Task: estimate the r²SCAN+U+rVV10 result for TiAsO<sub>3</sub> (space group P-1).
Answer: E<sub>form</sub> -2.25 eV per atom

Q: What does r²SCAN+rVV10 give for Tm<sub>4</sub>LuOsTe<sub>4</sub> (space group P-1)?
A: The E<sub>form</sub> is -1.28 eV per atom.

Q: What does r2SCAN give for LaCu<sub>3</sub>O<sub>6</sub> (space group P-1)?
A: The E<sub>form</sub> is -1.36 eV per atom.

Task: estimate the r2SCAN result for ZrNbWN<sub>5</sub> (space group Cmc2<sub>1</sub>).
Answer: E<sub>form</sub> -1.04 eV per atom

Q: What does PBEsol give for Zr<sub>8</sub>CoPd<sub>6</sub>Au<sub>2</sub>Pb<sub>8</sub> (space group P-42m)?
A: The E<sub>form</sub> is -0.42 eV per atom.

Q: What does r2SCAN give for BaMn<sub>3</sub>S<sub>4</sub> (space group P3<sub>1</sub>21)?
A: The E<sub>form</sub> is -1.44 eV per atom.

Task: estimate the r²SCAN+U result for ZnWO<sub>3</sub> (space group Fddd).
Answer: E<sub>form</sub> -1.80 eV per atom

Q: What does r²SCAN+U give for Sr3Cr2O6 (space group I4/mmm)?
A: The E<sub>form</sub> is -2.76 eV per atom.